silanol-terminated SiO2(101) in the α-cristobalite structure, α_OH = 4.9 OH/nm² (single silanols only), reaction O-Hf(NEtMe)3* + H2Se → O-Hf(NEtMe)2(SeH)* + HNEtMe (co-reactant's ligand exchange; following O-H* + Hf(NEtMe)4 → O-Hf(NEtMe)3* + HNEtMe; the grafted Hf is bonded to one O and one OH of the surface), 1.63 nm² cell by ωB97M-V//r²SCAN+rVV10 (remark: r2SCAN+rVV10 missed its lab check on barriers; a lower path may exist; includes a rearrangement after desorption) => maximum uphill energy along the full pathway through desorption, from any state to any later one 0.76 eV